Compound  Symmetry  Case  Method  Remark  Result
In3AlP2As2  Cm  -  LDA  -  hole effective mass (harmonic mean over directions) 0.101 mₑ
KLaTi2O6  P4/mmm  strained +3.6% in shear between [100] and [001]  TPSS  doubtful  hole effective mass (harmonic mean over directions) 1.351 mₑ
ZrSnHf2Si2O12  C2  uniaxially strained by -3% along [010]  LDA  doubtful  hole effective mass (harmonic mean over directions) 3.066 mₑ
tetragonal SnTiO3  P4mm  -  GGA-PBEsol  -  hole effective mass (harmonic mean over directions) 0.458 mₑ; Voigt–Reuss–Hill shear modulus 38.43 GPa; Young's modulus (Voigt–Reuss–Hill average) 98.81 GPa; elastic stiffness coefficient c11 198.5 GPa; elastic stiffness coefficient c12 89.68 GPa
Sn2Zn3O5  R3m  -  GGA-PBEsol  doubtful: the gap is so narrow that the bands may be inverted  hole effective mass (harmonic mean over directions) 0.511 mₑ
Mg4ZnO5  Immm  on the lattice of Mg4CdO5  PBE+D3  -  hole effective mass (harmonic mean over directions) 2.371 mₑ
BaPbTiSnO6  P42/mmc  -0.8% uniaxial strain along [001]  RPBE  doubtful  hole effective mass (harmonic mean over directions) 1.706 mₑ
Sr3Zr2SnO9  P4/mmm  -  TPSS  -  hole effective mass (harmonic mean over directions) 1.349 mₑ
Li2TaNbO6  R-3  under uniaxial strain of -3.6% in the [0001] direction, other dimensions fixed  GGA-PBEsol  -  hole effective mass (harmonic mean over directions) 0.745 mₑ; strain energy 13.07 meV per atom; stress along the uniaxial loading direction (positive for tension) -10.52 GPa
ZrSi2O6  C222  pressure: 4.5 GPa  GGA-PBEsol  doubtful  hole effective mass (harmonic mean over directions) 1.829 mₑ
NaFeZr2O6  Amm2  -  GGA-PBEsol  not the ground state; doubtful  hole effective mass (harmonic mean over directions) 2.102 mₑ
alpha-magnesium orthosilicate  -  uniaxially strained by +0.8% along [100]  GGA-PBEsol  -  hole effective mass (harmonic mean over directions) 2.150 mₑ; strain energy 0.262 meV per atom; stress along the uniaxial loading direction (positive for tension) 1.303 GPa
HfSnTe2Se2  C2  uniaxially strained by +1.5% along [100]  GLLB-SC  doubtful  hole effective mass (harmonic mean over directions) 0.754 mₑ
SnSi3O8  C2/m  -  GGA-PBEsol  -  hole effective mass (harmonic mean over directions) 1.314 mₑ
CsSrF3 (cesium strontium fluoride)  Pm-3m  -  LDA  doubtful  hole effective mass (harmonic mean over directions) 1.520 mₑ
LuSi2TaO8  I-4  under biaxial strain of -1.2% in the (001) plane  GGA-PBE  -  hole effective mass (harmonic mean over directions) 1.536 mₑ; strain energy 4.598 meV per atom; average in-plane normal stress (+ tensile, − compressive) -5.949 GPa
CsKH6SnO6  R3  +3% biaxial strain in (0001), no Poisson relaxation  GLLB-SC  doubtful  hole effective mass (harmonic mean over directions) 4.197 mₑ
InGa3Se2S2  P3m1  uniaxially strained by +1% along [11-20]  PBE+D3(BJ)  -  hole effective mass (harmonic mean over directions) 0.281 mₑ; strain energy 0.545 meV per atom; stress along the uniaxial loading direction (positive for tension) 0.789 GPa
BN (boron nitride)  Fmm2  uniaxially strained by +2.4% along [100]  r2SCAN+rVV10  -  hole effective mass (harmonic mean over directions) 0.931 mₑ; strain energy 13.27 meV per atom; stress along the uniaxial loading direction (positive for tension) 20.01 GPa
ZrSiC2  P63mc  +2.4% biaxial strain in the (0001) plane  GGA-PBEsol  -  hole effective mass (harmonic mean over directions) 0.871 mₑ; strain energy 14.04 meV per atom; average in-plane normal stress (+ tensile, − compressive) 7.090 GPa
InB2AlP4  Amm2  -  GGA-PBEsol  -  hole effective mass (harmonic mean over directions) 0.262 mₑ
Li8HfO6  R-3  at 2.5 GPa  LAK  -  hole effective mass (harmonic mean over directions) 1.366 mₑ
Sn2ZrTiO6  P4mm  -  revTPSS  -  hole effective mass (harmonic mean over directions) 0.434 mₑ
Zn2SeTe  P3m1  +1% biaxial strain in the (10-10) plane  GGA-PBE  -  hole effective mass (harmonic mean over directions) 0.180 mₑ; strain energy 1.309 meV per atom; average in-plane normal stress (+ tensile, − compressive) 0.890 GPa
K3Mo2O7I  P63/mmc  lattice parameters set to K3Mo2O7Br values  TPSS  -  hole effective mass (harmonic mean over directions) 5.160 mₑ
CdHgBr4  -  two-dimensional (2D) nanosheet, +1.6% in-plane uniaxial strain perpendicular to the shortest lattice vector  GGA-PBE  doubtful  hole effective mass (harmonic mean over directions) 1.042 mₑ
Nb2S5  Pbam  -  GGA-PBEsol  doubtful  hole effective mass (harmonic mean over directions) 0.645 mₑ
Zn2As3I  C2/c  -  GGA-PBE  -  hole effective mass (harmonic mean over directions) 0.471 mₑ
ScB4N5  R3m  -  GGA-PBEsol  -  hole effective mass (harmonic mean over directions) 0.749 mₑ
chalcopyrite MgSiAs2  I-42d  -  r²SCAN  -  hole effective mass (harmonic mean over directions) 0.259 mₑ
delafossite ScAgO2  R-3m  -  r²SCAN  -  hole effective mass (harmonic mean over directions) 0.720 mₑ
Ag3AuCl4  P-43m  -  GFN1-xTB (tight binding)  -  hole effective mass (harmonic mean over directions) 1.734 mₑ; Voigt–Reuss–Hill shear modulus 5.42 GPa; Young's modulus (Voigt–Reuss–Hill average) 15.60 GPa; elastic stiffness coefficient c11 47.62 GPa; elastic stiffness coefficient c12 40.91 GPa